{"compound": "monoclinic Ag₂NiPd₅", "space_group": "P2/m", "method": "HSE", "lowest optical phonon at the zone centre (negative if imaginary) [cm⁻¹]": 56.28}
{"compound": "cubic CaGaInLa", "space_group": "F4̄3m", "method": "PET-OMat-S (machine-learned potential)", "lowest optical phonon at the zone centre (negative if imaginary) [cm⁻¹]": 87.39}
{"compound": "rhombohedral AuSbSn₂", "space_group": "R3̄m", "system": "+2% (0001) biaxial strain", "method": "r²SCAN", "lowest optical phonon at the zone centre (negative if imaginary) [cm⁻¹]": 63.36}
{"compound": "monoclinic Cu₂Se₃SnTeZn", "space_group": "Cm", "system": "ε_biax = +2.4% in the (001) plane, all other strains zero", "method": "r²SCAN", "lowest optical phonon at the zone centre (negative if imaginary) [cm⁻¹]": 59.97}
{"compound": "In3Al2AsSb4", "space_group": "R3m", "system": "at 0.5 GPa", "method": "PET-MAD-S 1.6+D3(BJ) (machine-learned potential)", "lowest optical phonon at the zone centre (negative if imaginary) [cm⁻¹]": 25.67}
{"compound": "tetragonal LaNiP", "space_group": "I4₁md", "system": "fixed LaNiAs cell", "method": "GGA-PBEsol", "lowest optical phonon at the zone centre (negative if imaginary) [cm⁻¹]": 84.07}
{"compound": "bixbyite gallium oxide", "method": "r²SCAN", "lowest optical phonon at the zone centre (negative if imaginary) [cm⁻¹]": 144.7}
{"compound": "trigonal OSnTi", "space_group": "P3m1", "system": "fixed HfSnO cell", "method": "rVV10", "lowest optical phonon at the zone centre (negative if imaginary) [cm⁻¹]": 47.95}
{"compound": "trigonal InKO₂", "space_group": "P3̄m1", "method": "GGA-PBEsol", "lowest optical phonon at the zone centre (negative if imaginary) [cm⁻¹]": 77.19, "mean electronic relative permittivity": 3.892, "long-wavelength refractive index (mean over directions)": 1.973, "birefringence (extraordinary less ordinary index)": -0.150}
{"compound": "orthorhombic CdFr₂Te₂", "space_group": "Ibam", "method": "GGA-PBEsol", "lowest optical phonon at the zone centre (negative if imaginary) [cm⁻¹]": 30.59, "mean electronic relative permittivity": 5.149, "long-wavelength refractive index (mean over directions)": 2.269}
{"compound": "tetragonal BaBi₄Cs₄Sr₃", "space_group": "I4̄2m", "method": "GGA-PBEsol", "lowest optical phonon at the zone centre (negative if imaginary) [cm⁻¹]": 24.97}
{"compound": "MnFeAl", "space_group": "P4/nmm", "method": "GGA-PBEsol", "lowest optical phonon at the zone centre (negative if imaginary) [cm⁻¹]": 147.2}
{"compound": "rhombohedral CaN₂Zr", "space_group": "R3̄m", "system": "under 1.5 GPa pressure", "method": "GGA-PBEsol", "lowest optical phonon at the zone centre (negative if imaginary) [cm⁻¹]": 150.6, "mean lattice thermal conductivity at 300 K [W/(m K)]": 15.42, "lattice thermal conductivity across the c axis at 300 K [W/(m K)]": 17.67, "lattice thermal conductivity along the c axis at 300 K [W/(m K)]": 10.92, "mean lattice thermal conductivity at 300 K with a single isotope of each element [W/(m K)]": 15.93}
{"compound": "tetragonal Pt₂Si₂TiZr", "space_group": "P4̄m2", "method": "r²SCAN", "lowest optical phonon at the zone centre (negative if imaginary) [cm⁻¹]": 105.3, "mean electronic relative permittivity": 15.76, "long-wavelength refractive index (mean over directions)": 3.970}
{"compound": "monoclinic BeBrCl₃Cu₂", "space_group": "Cm", "method": "GFN1-xTB (tight binding)", "lowest optical phonon at the zone centre (negative if imaginary) [cm⁻¹]": 65.70}
{"compound": "monoclinic AgRhTi", "space_group": "C2/c", "method": "PET-OMat-S (machine-learned potential)", "lowest optical phonon at the zone centre (negative if imaginary) [cm⁻¹]": 72.94}
{"compound": "orthorhombic Al₃As₃InP", "space_group": "Pmm2", "system": "under 2 GPa pressure", "method": "r²SCAN+D3(BJ)-ATM", "lowest optical phonon at the zone centre (negative if imaginary) [cm⁻¹]": 59.31, "mean electronic relative permittivity": 8.542, "long-wavelength refractive index (mean over directions)": 2.923}
{"compound": "orthorhombic SSe₃Zn₄", "space_group": "Pmmm", "method": "PET-MAD-S 1.6 (machine-learned potential)", "lowest optical phonon at the zone centre (negative if imaginary) [cm⁻¹]": -55.45}
{"compound": "CuInAl3GaO8", "space_group": "R3m", "system": "-0.5% biaxial strain in the (0001) plane", "method": "PET-MAD-S 1.6 (machine-learned potential)", "lowest optical phonon at the zone centre (negative if imaginary) [cm⁻¹]": 69.10}
{"compound": "rhombohedral Ir₃Ni", "space_group": "R3̄m", "method": "MACE-MPA-0 (machine-learned potential)", "lowest optical phonon at the zone centre (negative if imaginary) [cm⁻¹]": 78.52}
{"compound": "NaLiV2S4", "space_group": "P-3m1", "method": "PET-OMAD-S (machine-learned potential)", "lowest optical phonon at the zone centre (negative if imaginary) [cm⁻¹]": 64.80}
{"compound": "D022 Pt₃Ta", "method": "HSE", "lowest optical phonon at the zone centre (negative if imaginary) [cm⁻¹]": 111.3}
{"compound": "Ba2SrCaS4", "space_group": "P2/m", "system": "+2.25% uniaxial strain along [100], other dimensions held", "method": "GGA-PBEsol", "lowest optical phonon at the zone centre (negative if imaginary) [cm⁻¹]": 67.01}
{"compound": "tetragonal AlCaPdSi₂", "space_group": "I4̄m2", "system": "+3.6% (100) biaxial strain", "method": "HSE", "lowest optical phonon at the zone centre (negative if imaginary) [cm⁻¹]": 61.88}